Simulation summary

compound; system; method; remark; result
gaseous Mn(CO)3; name: tricarbonylmanganese; ωB97X-D3(BJ); -; "Hirshfeld atomic charge of Mn 0.12 e; algebraically smallest Hirshfeld charge of an individual carbon monoxide ligand -0.06 e; most positive Hirshfeld charge on a single CO ligand 0.01 e; spin population (Hirshfeld) of the manganese atom 2.95; lowest Hirshfeld spin population among the carbonyl ligands -0.01; maximum net Hirshfeld spin population (α − β) on one metal-bound CO 0.03"
gaseous MnF4⁻; quintet, anion of: manganese tetrafluoride; ωB97X-D3(BJ); -; "Hirshfeld atomic charge of Mn 0.44 e; charge on each fluorine atom by Hirshfeld partitioning -0.36 e; spin population (Hirshfeld) of the manganese atom 3.68; spin population (Hirshfeld) of each fluorine atom 0.08"
gaseous MnOF2⁻; quintet, anion of: difluorooxomanganese; ωB97X-D3(BJ); -; "Hirshfeld atomic charge of Mn 0.34 e; Hirshfeld atomic charge of O -0.53 e; charge on each fluorine atom by Hirshfeld partitioning -0.41 e; spin population (Hirshfeld) of the manganese atom 3.93; spin population (Hirshfeld) of the oxygen atom -0.13; spin population (Hirshfeld) of each fluorine atom 0.10"
gaseous MnCl(CO)⁻; quartet, anion of: carbonylchloromanganese; ωB97X-D3(BJ); the ion may have a lower form; "Hirshfeld atomic charge of Mn 0.03 e; Hirshfeld atomic charge of Cl -0.45 e; Hirshfeld charge on the CO ligand -0.58 e; spin population (Hirshfeld) of the manganese atom 3.68; spin population (Hirshfeld) of the chlorine atom 0.07; Hirshfeld spin density on the CO ligand -0.75"